First-principles data

Calculations on N trapped at a vacancy in Ir [Fm-3m] (N next to 3 Ir) with RPBE on rescaled r2SCAN geometries (remark: not checked against measurements) yield a ZPE-uncorrected E$_{bind}$(N_i–vacancy) with attraction taken as positive of 0.75 eV and an E$_{b}$(N–vacancy) for interstitial N (positive = bound, incl. r²SCAN ZPE) of 0.79 eV.